Simulation summary

## Ba₂Mg(BO₃)₂ (#166), calculated at 600 K
DFT-r2SCAN results
frequency below which heat is carried in 100 nm grains (50%): 92 cm-1
frequency below which heat is carried in 100 nm grains (90%): 305 cm-1

## CaMg14NiO16 (Pmmm), at 300 K
r²SCAN+U results
frequency below which heat is carried in 100 nm grains (50%): 147 cm-1
frequency below which heat is carried in 100 nm grains (90%): 349 cm-1

## Sr₃P₂ (#122), calculated at 600 K
r²SCAN+rVV10 results
frequency below which heat is carried in 100 nm grains (50%): 36 cm-1
frequency below which heat is carried in 100 nm grains (90%): 78 cm-1

## NiGa₂Te₄ (#1), calculated at 600 K
r²SCAN+rVV10 results
frequency below which heat is carried in 100 nm grains (50%): 38 cm-1
frequency below which heat is carried in 100 nm grains (90%): 68 cm-1

## MgMnMo₂N₄ (#13), calculated at 300 K
DFT-r2SCAN results
frequency below which heat is carried in 100 nm grains (50%): 195 cm-1
frequency below which heat is carried in 100 nm grains (90%): 313 cm-1

## Zn2GeSiN4 (I-4), at 300 K
DFT-r2SCAN results
frequency below which heat is carried in 100 nm grains (50%): 114 cm-1
frequency below which heat is carried in 100 nm grains (90%): 180 cm-1

## MgMnVF₆ (#102), calculated at 300 K
r²SCAN+U results
frequency below which heat is carried in 100 nm grains (50%): 92 cm-1
frequency below which heat is carried in 100 nm grains (90%): 211 cm-1

## Mg₂VSbO₆ (#146), calculated at 300 K
DFT-r2SCAN results
frequency below which heat is carried in 100 nm grains (50%): 110 cm-1
frequency below which heat is carried in 100 nm grains (90%): 297 cm-1

## ZnGaCrO₄ (#74), calculated at 300 K
r²SCAN+U results
frequency below which heat is carried in 100 nm grains (50%): 102 cm-1
frequency below which heat is carried in 100 nm grains (90%): 256 cm-1

## Sr6SnO8 (Fm-3m), at 300 K
DFT-r2SCAN results
frequency below which heat is carried in 100 nm grains (50%): 78 cm-1
frequency below which heat is carried in 100 nm grains (90%): 194 cm-1

## Ca2GaGeN (P21/m), at 600 K
DFT-r2SCAN results
frequency below which heat is carried in 100 nm grains (50%): 61 cm-1
frequency below which heat is carried in 100 nm grains (90%): 144 cm-1

## PtGaTaO₆ (#102), calculated at 600 K
DFT-r2SCAN results
frequency below which heat is carried in 100 nm grains (50%): 87 cm-1
frequency below which heat is carried in 100 nm grains (90%): 233 cm-1

## WTeSe (C2/m), at 300 K
r²SCAN+rVV10 results
frequency below which heat is carried in 100 nm grains (50%): 62 cm-1
frequency below which heat is carried in 100 nm grains (90%): 118 cm-1

## Zn3MnSe4 (I-42m), at 600 K
DFT-r2SCAN results
frequency below which heat is carried in 100 nm grains (50%): 52 cm-1
frequency below which heat is carried in 100 nm grains (90%): 117 cm-1

## Sc2GeTe4 (C2/m), at 300 K
r²SCAN+rVV10 results
frequency below which heat is carried in 100 nm grains (50%): 44 cm-1
frequency below which heat is carried in 100 nm grains (90%): 177 cm-1

## Sr₃Ta₆Si₄O₂₆ (#189), calculated at 300 K
DFT-r2SCAN results
frequency below which heat is carried in 100 nm grains (50%): 148 cm-1
frequency below which heat is carried in 100 nm grains (90%): 658 cm-1

## SrVTeO₆ (#149), calculated at 600 K
DFT-r2SCAN results
frequency below which heat is carried in 100 nm grains (50%): 72 cm-1
frequency below which heat is carried in 100 nm grains (90%): 310 cm-1

## La₃NiAlS₇ (#173), calculated at 300 K
DFT-r2SCAN results
frequency below which heat is carried in 100 nm grains (50%): 44 cm-1
frequency below which heat is carried in 100 nm grains (90%): 111 cm-1

## MgTiO₃ (#2), calculated at 300 K
DFT-r2SCAN results
frequency below which heat is carried in 100 nm grains (50%): 97 cm-1
frequency below which heat is carried in 100 nm grains (90%): 282 cm-1

## Sr2CaBi2 (P-3m1), at 600 K
r²SCAN+rVV10 results
frequency below which heat is carried in 100 nm grains (50%): 36 cm-1
frequency below which heat is carried in 100 nm grains (90%): 124 cm-1

## Sr₂MnGaO₅ (#46), calculated at 600 K
r²SCAN+U results
frequency below which heat is carried in 100 nm grains (50%): 71 cm-1
frequency below which heat is carried in 100 nm grains (90%): 374 cm-1

## Tl₂TiO₃ (#62), calculated at 300 K
DFT-r2SCAN results
frequency below which heat is carried in 100 nm grains (50%): 44 cm-1
frequency below which heat is carried in 100 nm grains (90%): 470 cm-1

## Ni₂V₂O₇ (#14), calculated at 600 K
r²SCAN+U results
frequency below which heat is carried in 100 nm grains (50%): 74 cm-1
frequency below which heat is carried in 100 nm grains (90%): 152 cm-1

## Ca2Zr3O8 (C2/m), at 300 K
DFT-r2SCAN results
frequency below which heat is carried in 100 nm grains (50%): 82 cm-1
frequency below which heat is carried in 100 nm grains (90%): 248 cm-1

## SrCu₃O₄ (#65), calculated at 300 K
DFT-r2SCAN results
frequency below which heat is carried in 100 nm grains (50%): 106 cm-1
frequency below which heat is carried in 100 nm grains (90%): 264 cm-1

## ordered Ba₀.₇₅Ca₀.₂₅S (#65), calculated at 300 K
r²SCAN+rVV10 results
frequency below which heat is carried in 100 nm grains (50%): 55 cm-1
frequency below which heat is carried in 100 nm grains (90%): 112 cm-1

## orthorhombic LiVO(PO₄), calculated at 300 K
r²SCAN+U results
frequency below which heat is carried in 100 nm grains (50%): 93 cm-1
frequency below which heat is carried in 100 nm grains (90%): 373 cm-1

## ordered Mg₀.₂Cd₀.₈Se (#160), calculated at 300 K
r²SCAN+rVV10 results
frequency below which heat is carried in 100 nm grains (50%): 41 cm-1
frequency below which heat is carried in 100 nm grains (90%): 101 cm-1

## CsZn₄P₃ (#123), calculated at 300 K
DFT-r2SCAN results
frequency below which heat is carried in 100 nm grains (50%): 56 cm-1
frequency below which heat is carried in 100 nm grains (90%): 151 cm-1

## half-Heusler HfNiSi, calculated at 600 K
DFT-r2SCAN results
frequency below which heat is carried in 100 nm grains (50%): 80 cm-1
frequency below which heat is carried in 100 nm grains (90%): 133 cm-1

## GaAsSeS₃ (#1), calculated at 300 K
r²SCAN+rVV10 results
frequency below which heat is carried in 100 nm grains (50%): 50 cm-1
frequency below which heat is carried in 100 nm grains (90%): 115 cm-1

## GeRuS (Pmn21), at 300 K
DFT-r2SCAN results
frequency below which heat is carried in 100 nm grains (50%): 92 cm-1
frequency below which heat is carried in 100 nm grains (90%): 143 cm-1